Calculated properties

compound  functional  remark  reaction enthalpy at 298 K [eV]
reaction Ni(PF3)4(gas) + 2 SiH2Cl2(gas) ⟶ NiSi2(solid) + 4 PF3(gas) + 4 HCl(gas)  ωB97M(2) with measured sublimation enthalpies and rev-vdW-DF2's formation energy of the solid  the same calculation in ωB97M-V missed its lab check  5.45
the reaction MoCl5(g) + 5/2 CH3OH(g) → Mo(s) + 5/2 HCHO(g) + 5 HCl(g)  ωB97M-V with measured sublimation enthalpies  this method missed its lab check  1.39
reaction TaCl5(g) + 2 SiCl4(g) + 13/2 H2(g) → TaSi2(s) + 13 HCl(g)  ωB97M-V with measured sublimation enthalpies and rev-vdW-DF2's formation energy of the solid  this method missed its lab check  7.91
reaction 4/3 Al(N(CH3)2)3(g) + 1/2 [RhCl(PF3)2]2(g) → RhAl(s) + 1/3 AlCl3(g) + 2 PF3(g) + 4 CH3NCH2(g) + 2 H2(g)  CCSD(T) with measured sublimation enthalpies and rev-vdW-DF2's formation energy of the solid  -  3.20